Simulation summary

Calculations on Na-substituted CaTiO$_{3}$ perovskite (2 Na replacing Ca, 1 O vacancy, 8-f.u. cell) (most favorable arrangement found, cell and ions relaxed, space group P1, referred to pseudo-cubic axes a ≤ b ≤ c) with DFT-LDA (remark: not checked against measurements; the perovskite cell's tilts and polarity may come from its cation order) yield a mean octahedron–anion–octahedron bond angle of 154.2 ° and a maximum absolute deviation of the lattice angles α, β, γ from 90° of 1.2 °.
Calculations on perovskite CaTiO3 with 1 Na for Ca and 1 Nb for Ti in 8 formula units (one quasi-random cell, stress-free, space group P1, pseudocubic axes a ≤ b ≤ c) with DFT (PBEsol) (remark: not checked against measurements; the perovskite cell's tilts and polarity may come from its cation order) yield a mean octahedron–anion–octahedron bond angle of 153.7 ° and a maximum absolute deviation of the lattice angles α, β, γ from 90° of 1.1 °.
Calculations on perovskite CaTiO$_{3}$:Bi,Sc (4 Bi_Ca + 4 Sc_Ti per 8 f.u.) (single SQS, fully relaxed, space group Cc, pseudocubic a ≤ b ≤ c) with DFT-LDA (remark: not checked against measurements; the perovskite cell's tilts and polarity may come from its cation order) yield a mean octahedron–anion–octahedron bond angle of 151.4 ° and a maximum absolute deviation of the lattice angles α, β, γ from 90° of 0.4 °.
With DFT (PBEsol), we obtain for Ruddlesden-Popper Sr5Zr4O13 (stress-free, space group Cmc21, the ideal Ruddlesden-Popper cell's axes a ≤ b) (remark: not checked against measurements) a mean octahedron–anion–octahedron bond angle of 155.7 ° and a maximum absolute deviation of the lattice angles α, β, γ from 90° of 0.3 °.